First-principles data

Calculations on In4NP2As (C2) with HISS (remark: doubtful: it includes the strain energy of another functional's geometry) yield a ΔE relative to the Pmm2 ordered structure (29% unlike pairs) of -29.96 meV atom⁻¹.